First-principles data

Q: What does r2SCAN+rVV10 and r2SCAN give for monoclinic Sn(BF4)F (Cc, No. 9)?
A: The second-order elastic constant C44 is 6.7 GPa, the second-order elastic constant C55 is 13.1 GPa, the second-order elastic constant C66 is 15.3 GPa, the second-order elastic constant C15 is -7.9 GPa, the second-order elastic constant C25 is 1.6 GPa and the second-order elastic constant C35 is -4.0 GPa.